First-principles data

crystal & space group & system & theory & minimum optical phonon frequency ω$_{min}$ at the Γ point (imaginary modes negative) [cm^-1] \\
\hline
In$_{2}$CH$_{2}$ & #119 & with the lattice vectors of Y$_{2}$CH$_{2}$ & PET-OMAD-S (machine-learned potential) & -734.7 \\
Ge$_{5}$Si & #156 & (11$\bar{2}$0) biaxial strain, ε = +0.75% & Tersoff (force field) & 93.72 \\
laurite (ruthenium disulfide) & - & at 3 GPa & DFT (PBEsol) & 182.2 \\
HfSi$_{3}$C$_{4}$ & #160 & - & DFT (PBEsol) & 46.61 \\
MgZnSn2O6 & R3 & - & MACE-MPA-0+D3(BJ) (machine-learned potential) & 123.1 \\
Pb$_{6}$SnSe$_{7}$ & #139 & - & DFT (PBE) & -51.00 \\
Pt$_{3}$IrAl$_{4}$ & #146 & - & PET-OMat-S (machine-learned potential) & 86.58 \\
tantalum phosphide & #187 & - & r2SCAN meta-GGA & 321.4 \\